According to scalar-relativistic PBE0, an isolated pair of neutral Rb and Ag atoms (lowest electronic state found, head-on collision, by centre-of-mass energy) (remark: not checked against measurements) has a distance of closest approach (at 1 eV) of 2.154 Å, a distance of closest approach (at 3 eV) of 1.976 Å, a distance of closest approach (at 10 eV) of 1.707 Å, a distance of closest approach (at 30 eV) of 1.441 Å, a distance of closest approach (at 100 eV) of 1.153 Å and a distance of closest approach (at 300 eV) of 0.915 Å.

According to scalar-relativistic ωB97M-V, a single gas-phase pair of neutral Ge and Y atoms (collision: head-on, energy: CM frame, electronic state: lowest found) (remark: not checked against measurements) has a distance of closest approach (at 1000 eV) of 0.614 Å and a distance of closest approach (at 3000 eV) of 0.4327 Å.